With r2SCAN+rVV10, we obtain for LaICl₂ (P2₁/m) a La 5d electron count per atom (filled states) of 1.6, a La 4f electron count per atom (filled states) of 0.2, a band center ε_4f − E_VBM of occupied La states of -1.91 eV, an I 5p electron count per atom (filled states) of 5.3, a band center ε_5p − E_VBM of occupied I states of -1.10 eV and a Cl 3p electron count per atom (filled states) of 5.4.
Calculations on Sc₂Pt₄GaGe (Amm2) with r2SCAN yield a real permittivity ε′ at 633 nm of 7.0 and an imaginary dielectric function ε2(633 nm) of 21.
With r2SCAN+rVV10, we obtain for Rb2SrNb6Cl18 (R-3) an absolute value of eQV_zz/h at the strontium nucleus of 1.88 MHz, a highest pure quadrupole resonance frequency of strontium of 0.314 MHz, an EFG Vzz (Nb) of -8.51 ×10²¹ V/m², an asymmetry parameter η of the Nb EFG tensor of 0.03, an absolute value of eQV_zz/h at the niobium nucleus of 65.8 MHz and a highest pure quadrupole resonance frequency of niobium of 11.0 MHz.
With r2SCAN, we obtain for Y2TiNi4Ge3 (P-4m2) a magnetic moment per atom of 0.18 μ_B/atom.
Calculations on NbRh₃Sn₂ (Imma) with r2SCAN yield an interband ε2 averaged over 800–2500 nm of 42.
Calculations on Mg₅NiAg₂ (Pbam) with r2SCAN yield a bandwidth of hyperbolic dispersion of 0.00 eV and an interband ε2 averaged over 800–2500 nm of 32.
With r2SCAN+rVV10, we obtain for Cs₃NaNp₂Se₆ (C2/m) a volume of 32.9 Å3/atom.
With r2SCAN, we obtain for Y₂Mg₂Ag (I4/mmm) an Y 4d projected DOS at the Fermi level (states/eV per Y atom) of 0.95 and an Ag 4d projected DOS at the Fermi level (states/eV per Ag atom) of 0.069.